First-principles data

| formula | space group | method | remark | elastic Debye temperature [K] |
|---|---|---|---|---|
| VPt2Al4 | R-3m | r2SCAN | not the ground state | 424.9 |